{"compound": "amorphous phase of InGaZnO4 (270 K/ps quench)", "system": "Zn atom (bonded to 5 O; to 4 O without the defect; 2.45 Å from the defect) at interstitial H (charge -1; as a hydroxyl; nearest metals Zn at 2.4 Å, Zn at 2.4 Å, In at 2.5 Å, Ga at 2.6 Å and In at 2.6 Å)", "method": "HSE06 on r2SCAN geometries", "remark": "such values missed their lab check; a learned potential made the glass; metals trap two of the electrons, and in HSE06 such forms are almost never as stable as charge +1", "quadrupole coupling C_Q of ⁶⁷Zn [MHz]": -17.6}